Formula	Symmetry	Case	Method	Nearest-neighbor C-S distance (charge state +4) [angstrom]	Nearest-neighbor C-S distance (charge state +2) [angstrom]	Nearest-neighbor C-S distance (charge state -2) [angstrom]
stibnite Sb$_2$S$_3$	Pnma, #62	carbon in an interstitial position	DFT-HSE06	1.68	1.79	1.74